Simulation summary

Crystal  Case  Method  Remark  ¹⁷O C_Q [MHz]
amorphous InGaZnO4 generated with a cooling rate of 3 K/ps  O atom (bonded to 1 In, 1 Ga and 2 Zn at 1.82 to 2.24 Å), defect-free, melt-quenched sample 3  r2SCAN with semicore states  such values missed their lab check; a learned potential made the glass  2.31